DFT results

Formula; Symmetry; Functional; Result
orthorhombic Nb2NiS4Se; Cmcm; r2SCAN+rVV10; "small-sphere absorption in water over the 400–700 nm range 14 μm²/μm³; small-sphere absorption in water over the 700–1350 nm range 3.8 μm²/μm³"
tetragonal AlMgRh4Zn2; P4/mmm; r2SCAN meta-GGA; "Rh 4d projected DOS at the Fermi level (states/eV per Rh atom) 0.51; Zn 3d projected DOS at the Fermi level (states/eV per Zn atom) 0.019; Al 3p projected DOS at the Fermi level (states/eV per Al atom) 0.21"